Within DFT (PBEsol), hexagonal ScNi5 in P6/mmm (+2.25% shear, axes [1-100] and [11-20]) is found to have a density of electronic states g(E) within roughly 0.2 eV on either side of the Fermi level of 1.054 states/eV per atom, a spin polarization P close to the Fermi level of -16.67 %, a largest on-site spin moment of 0.310 Bohr magnetons, a total energy per atom referenced to zero strain of 1.593 meV/atom and a tangential stress of 1.818 GPa.